First-principles data

Task: estimate the MACE-MPA-0 (machine-learned potential) result for AlMnV in I4mm, tetragonal.
Answer: G<sub>Hill</sub> 95.92 GPa, polycrystalline Young's modulus (Hill) 240.7 GPa, C<sub>11</sub> 287.1 GPa, C<sub>12</sub> 107.2 GPa, C<sub>13</sub> 104.5 GPa and C<sub>33</sub> 264.8 GPa

Task: estimate the PET-OMAD-S (machine-learned potential) result for ordered Hf<sub>0.5</sub>Zr<sub>1.5</sub>Au in P4mm, tetragonal.
Answer: G<sub>Hill</sub> 32.16 GPa, polycrystalline Young's modulus (Hill) 88.65 GPa, C<sub>11</sub> 162.5 GPa, C<sub>12</sub> 81.78 GPa, C<sub>13</sub> 118.2 GPa and C<sub>33</sub> 131.6 GPa